First-principles data

1. SrLa3Au4 in P4/mmm: r2SCAN Drude plasma energy ħΩ_p 4.73 eV, root-mean-square Fermi velocity 5.36 ×10⁵ m/s, electrical resistivity times electron MFP 12.6 ×10⁻¹⁶ Ω m², lowest free-carrier plasma energy 4.70 eV, largest principal plasma frequency 4.78 eV, product of bulk resistivity and mean free path (ρ0λ) along the optimal axis 12.2 ×10⁻¹⁶ Ω m²
2. ScIrH3 in Cmcm, #63: r2SCAN Drude plasma energy ħΩ_p 4.17 eV, root-mean-square Fermi velocity 7.58 ×10⁵ m/s, electrical resistivity times electron MFP 22.6 ×10⁻¹⁶ Ω m², lowest free-carrier plasma energy 1.01 eV, largest principal plasma frequency 7.05 eV, product of bulk resistivity and mean free path (ρ0λ) along the optimal axis 7.97 ×10⁻¹⁶ Ω m²